First-principles data

## Y2Sc2InGa2N7 (No. 44)
PBEsol results
formation energy: -1.1 eV per atom

## GeSiCSn (No. 156)
SevenNet-l3i5 (machine-learned potential) results
remark: doubtful: it includes the strain energy of another functional's geometry
formation energy: 0.5 eV per atom

## HgAl2S4 (P-42m)
PET-OMAD-S+D3(BJ) (machine-learned potential) results
formation energy: -0.9 eV per atom

## CaZrIr6Si4 (P6/mmm)
PBE results
formation energy: -0.7 eV per atom